Computed values

Task: estimate the r2SCAN ΔSCF on HSE06 geometries result for an O atom (bonded to 1 H at 0.97 Å and 2 Ga at 1.95 Å; bonded to the added H; 4.1 Å into the amorphous InGaZnO4 from the interface) at N on O's site with added H (charge +4; spin moment 2 μB; 2.6 Å into the amorphous InGaZnO4 from the interface) in a stack of amorphous SiO2 on an amorphous InGaZnO4 substrate (structural model 2) (remark: atoms' shifts narrowly missed their lab check; one small model of the interface; the mean of any spin-split line; includes a wider rearrangement of the stack).
Answer: core-level O 1s binding-energy shift (relative to the mean line inside the amorphous InGaZnO4 without the defect) 3.35 eV

Task: estimate the r2SCAN+rVV10 result for anatase TiO2:Al,V (1 Al and 1 V at Ti sites, 8-formula-unit cell) (minimum-energy configuration among those examined, symmetry P2, at zero applied stress) (remark: not checked against measurements).
Answer: mean bond length of Ti 1.938 Å, effective coordination number of Ti 5.9, mean bond length of Al 1.901 Å, effective coordination number of Al 5.9, mean bond length of V 1.863 Å and effective coordination number of V 5.8

Q: What does transition-state theory on HSE06-D3(BJ)//r2SCAN+rVV10 give for the reaction O-H* + MoO2Cl2 → O-MoO2Cl* + HCl at a full inhibitor layer of 1,3-diisopropylimidazol-2-ylidene (bound by IiPr + H* → C9H17N2*; 0.7 per nm²) on amorphous SiO2 with 4.1 OH per nm² (1.45 nm² cell, gas at 10 Pa) (remark: not checked against measurements; from a constrained structure, not a true saddle; one patch of a glass that a learned potential made; the slab has a lower form; with estimated vibrations)?
A: The Arrhenius activation energy of the reaction from the adsorbed state (400 °C) is 1.00 eV, the log10 of the rate constant of the reaction from the adsorbed state in s⁻¹ (400 °C) is 5.8 and the log10 of the reaction probability per collision (400 °C) is -0.5.

Q: What does r2SCAN give for the (Ti_Si + H_i) complex in β-trisilicon tetranitride (charge -2, Cs symmetry, local vibrational mode: the 6th highest of 7, mostly of atoms other than the defect's H, in a phonon gap)?
A: The share of the mode's kinetic energy (on an N 2.12 Å from the defect's H) is 0.23, the share of the mode's kinetic energy (on a Si 1.74 Å from the defect's H) is 0.10, the share of the mode's kinetic energy (on a nearby N) is 0.10, the share of the mode's kinetic energy (on a Si 1.75 Å from the defect's H) is 0.09, the share of the mode's kinetic energy (on an N 2.14 Å from the defect's H, the higher in share of 2 such) is 0.09 and the share of the mode's kinetic energy (on an N 2.14 Å from the defect's H, the lower in share of 2 such) is 0.08.

Task: estimate the PBEsol ΔSCF on r2SCAN+rVV10 geometries result for an O atom (bonded to H and C, and to Hf of the surface; donating an H bond to O) of intact adsorbed MeOH on amorphous HfO2 surface with OH at an areal density of 6.7 nm⁻² (surface coverage 0.84 nm⁻²) (remark: not checked against measurements; one small patch, and a learned potential made the glass).
Answer: core-level O 1s binding-energy shift (relative to O bonded to H and C in gaseous MeOH) -1.52 eV

Task: estimate the ωB97M-V//r2SCAN+rVV10 result for AlMe2Cl adsorbed on fluorinated α-Al2O3(0001), with 15.3 bridging F per nm² (molecular adsorption, coverage 0.73 nm⁻²) (remark: not checked against measurements; counts from the monomer, though the vapour can be largely dimers).
Answer: adsorption energy (negative if bound) -0.45 eV

Task: estimate the transition-state theory on r2SCAN+rVV10 result for tricarbonyl(trimethylenemethane)ruthenium adsorbed on a full inhibitor layer of ethanol (bound by EtOH → C2H5O* + ½ H2; 6.7 per nm²), less one molecule per cell, on bare W(110) (1.48 nm² cell, gas at 10 Pa) (remark: not checked against measurements; it binds more strongly between the inhibitors; the reference layer relaxed to a lower form; with estimated vibrations).
Answer: log10 of the equilibrium fractional coverage by the intact molecule, ignoring reactions (250 °C) -10.5

Task: estimate the transition-state theory on r2SCAN+rVV10 result for the reaction MoCl5 → MoCl4* + Cl* at a full inhibitor layer of ethanol (bound by EtOH + OH* → C2H5O* + H2O; 4.7 per nm²) on a-Ta2O5 slab with 4.7 surface OH per nm² (10 Pa gas pressure, 1.27 nm² cell) (remark: not checked against measurements; an unconfirmed saddle; in the adsorbed product the ligand only bridges to the surface; one patch of a glass that a learned potential made; the product can fall back, so it assumes a further step that takes 1 s; the slab has a lower form; with estimated vibrations).
Answer: log10 of the net rate per site in s⁻¹, ignoring competing reactions (250 °C) -10.9, log10 of the net rate per site in s⁻¹, ignoring competing reactions (400 °C) -11.4 and log10 of the net rate per site in s⁻¹, ignoring competing reactions (550 °C) -11.7

Task: estimate the LAK ΔSCF on r2SCAN geometries result for a Zn atom (neighbours O at 1.97, 2.00, 2.03 and 2.06 Å; nearest metal Zn at 2.78 Å) in amorphous InGaZnO4 (cooled at 3 K/ps) (defect-free, quenched sample 4) (remark: not checked against measurements; a learned potential made the glass).
Answer: core-level Zn 2p binding-energy shift (relative to its element's mean in the defect-free film) 0.30 eV

Q: What does rev-vdW-DF2 give for CHOH on Ir(111)?
A: The shortest bond from adsorbate C to surface Ir is 1.91 Å, the C-H bond length within the adsorbate is 1.10 Å, the C-O bond length within the adsorbate is 1.31 Å and the O-H bond length within the adsorbate is 0.99 Å.

Task: estimate the ωB97X-D3(BJ) result for the transition state of the gas-phase abstraction Pt(acac)2 + OH → Pt(CH3C(O)CHC(CH2)O)(acac) + H2O (doublet path; acac: acetylacetonate).
Answer: C-H distance (breaking bond) 1.23 Å, C-H Mayer bond order (breaking bond) 0.65, O-H distance (forming bond) 1.29 Å and O-H Mayer bond order (forming bond) 0.40

Q: What does rev-vdW-DF2 give for the dissociation of adsorbed CHCHO into adsorbed CHCO and H on Mo(111)?
A: The C-H distance in the transition state (breaking bond) is 1.46 Å, the magnitude of the transition state's imaginary frequency (rigid slab) is 668 cm-1, the net Bader charge on the adsorbate in the transition state is -1.73 e and the zero-point correction to the forward barrier is -0.19 eV.

Task: estimate the transition-state theory on optB88-vdW//r2SCAN+rVV10 result for the reaction [C4H9S]* + Ru(dmpd)2 → dmpd* + [C4H9S]Ru(dmpd) (Ru(dmpd)2 = bis(2,4-dimethylpentadienyl)ruthenium) at a full inhibitor layer of butanethiol (bound by BuSH → C4H9S* + ½ H2; 5.7 per nm²), less one molecule per cell, on bare Ru(0001) slab (10 Pa gas pressure, 1.57 nm² cell) (remark: not checked against measurements; from a constrained structure, not a true saddle; with estimated vibrations).
Answer: log10 of the rate constant of the reaction from the adsorbed state in s⁻¹ (250 °C) -46.0

Task: estimate the rev-vdW-DF2 result for Nb on W's site beside an adatom of H in free-standing monolayer 2H-WSe2 (remark: the same atoms are lower as another defect; a lower bound, as the guest's own compounds aren't counted; not checked against measurements).
Answer: formation energy when neutral (W-rich, with Nb from bcc Nb and H from H2 gas) -0.22 eV and formation energy when neutral (Se-rich, with Nb from bcc Nb and H from H2 gas) -1.70 eV

Task: estimate the r2SCAN + defect scattering theory result for Si on W's site in W5Si3 (space group I4/mcm) (the 16k W site) (remark: not checked against measurements; spin-orbit coupling would change it).
Answer: residual resistivity in the dilute limit (averaged over directions) 43.5 μΩ cm per at.%, residual resistivity in the dilute limit (along a) 43.1 μΩ cm per at.% and residual resistivity in the dilute limit (along c) 44.3 μΩ cm per at.%

Q: What does a collision-limit estimate on ωB97M-V//PBE0-D3(BJ) give for the gas-phase reaction GaH2(OMe) → GaH2 + OMe (remark: not checked against measurements)?
A: The log10 of an upper bound on the high-pressure rate constant in s⁻¹ (200 °C) is -24.5, the log10 of an upper bound on the high-pressure rate constant in s⁻¹ (300 °C) is -17.1 and the log10 of an upper bound on the high-pressure rate constant in s⁻¹ (400 °C) is -11.9.